DFT results

With rev-vdW-DF2, we obtain for Ga5BN6 (P-62m, no. 189) a formation energy of -0.30 eV per atom.
Calculations on MnCoFe2Pt4Pd2Ni2 (Pm, no. 6) with DFT (r2SCAN) yield a formation energy of -0.17 eV per atom.
Calculations on CaCuAs (P-6m2, no. 187) with DFT (r2SCAN) yield a formation energy of -0.91 eV per atom.
With rMS-RPBEl, we obtain for La2CeSn3Bi6 (C2/m) (remark: doubtful: it includes the strain energy of another functional's geometry) a formation energy of -0.57 eV per atom.
With DFT (LDA), we obtain for Ti2Ge (P6_3/mmc, no. 194) (remark: doubtful: it includes the strain energy of another functional's geometry) a formation energy of -0.63 eV per atom.
Calculations on Au6In2Bi3Sb (Pm) with hybrid DFT (HSE06) (remark: doubtful: it includes the strain energy of another functional's geometry) yield a formation energy of -0.10 eV per atom.
Calculations on Pt2Cu (Cmcm, no. 63) with rev-vdW-DF2 yield a formation energy of -0.10 eV per atom.
With PET-OMAD-S (machine-learned potential), we obtain for TaVCuPtPd12 (Immm) a formation energy of -0.27 eV per atom.
Calculations on ordered Zr0.5Ti0.5Se1.25S0.75 (Cm, no. 8) with r²SCAN+D3(BJ) yield a formation energy of -1.53 eV per atom.
With DFT-PBEsol, we obtain for BaRh4Sn6 (I-42m) a formation energy of -0.59 eV per atom.
Calculations on Sc3CoAg2 (Cmmm, no. 65) with DFT-PBEsol yield a formation energy of -0.31 eV per atom.
Calculations on Hf2Zr4Si3 (Amm2, no. 38) with TM yield a formation energy of -0.85 eV per atom.
With rev-vdW-DF2, we obtain for a 2D slab of ordered SnS1.5Te0.5 (C2/m, no. 12) (1L) (remark: doubtful: it includes the strain energy of another functional's geometry) a formation energy of -0.23 eV per atom.
Calculations on Cs2AgAuTe2 (P-6m2, no. 187) with DFT-PBEsol yield a formation energy of -0.65 eV per atom.
With N12, we obtain for Fe4CoSi (P4/mmm, no. 123) (remark: doubtful: it includes the strain energy of another functional's geometry) a formation energy of -0.22 eV per atom.
With rMS-RPBEl, we obtain for Mo2WAl3O12 (C2/m, no. 12) (remark: doubtful: it includes the strain energy of another functional's geometry) a formation energy of -2.22 eV per atom.
Calculations on Zr2Au2In (P4_2/mnm, no. 136) with DFT (r2SCAN) yield a formation energy of -0.62 eV per atom.
With DFT-PBEsol, we obtain for In2AlGa5Sb2As6 (Fmm2) a formation energy of -0.22 eV per atom.
With PET-OMAD-S (machine-learned potential), we obtain for Au4Al (Cmmm, no. 65) a formation energy of -0.18 eV per atom.
Calculations on Ta5Fe (P4/mmm, no. 123) with SevenNet-l3i5 (machine-learned potential) yield a formation energy of -0.05 eV per atom.
With r²SCAN+rVV10, we obtain for ordered GaSe0.75S0.25 (C2/m, no. 12) a formation energy of -0.71 eV per atom.
With PET-OMAD-S (machine-learned potential), we obtain for YSc5C2 (C2/m) a formation energy of -0.31 eV per atom.
Calculations on IrB3 (P-6m2, no. 187) with hybrid DFT (HSE06) (remark: doubtful: it includes the strain energy of another functional's geometry) yield a formation energy of -0.02 eV per atom.
Calculations on post-perovskite calcium stannate with r²SCAN+D3(BJ)-ATM yield a formation energy of -2.52 eV per atom.